MoTcP2 (P-6m2) was studied in PBEsol, where its volume equals 13.9 Å³/atom.
Within r2SCAN, AsRuV (F-43m) is found to have a computed band gap of 0.44 eV.
Li5BiO (P4/mmm) was studied in r2SCAN, where its energy of formation equals -1.05 eV/atom.
Bi2CoCuO6 (P-1) was studied in r2SCAN+U+rVV10 (remark: the magnetic order is undecided), where its largest atomic moment equals 2.54 μB, its magnetisation equals 0.00 T and its lead of parallel spins over the best other order equals -60 meV per magnetic atom.